DFT results

AsLaSe (Pnma), temperature: 300 by derived from AMSET without the carriers' screening of phonons (r2SCAN's bands fitted to HSE06's, with spin-orbit coupling), and from the phonons' Boltzmann equation (r2SCAN+rVV10) → peak figure of merit with electrons at 600 K for the lattice scaled from 300 K 0.44
As2BaBe8P4 (Immm) by Boltzmann equation in r2SCAN+rVV10 (remark: without scattering by electrons) → ratio of the lattice thermal conductivity in r2SCAN with dispersion forces at 300 K in the best direction to that in the worst 3.9, lattice thermal conductivity in r2SCAN with dispersion forces at 300 K in the worst direction 4.21 W/(m K), mean lattice thermal conductivity at 300 K by the Boltzmann equation in r2SCAN 11.01 W/(m K)
Ba7C6CaN20O15Si12Sr (P1) by PBE0 → static permittivity 8
MgZnIn2 (P4/mmm) by r2SCAN+rVV10 → bulk modulus 54 GPa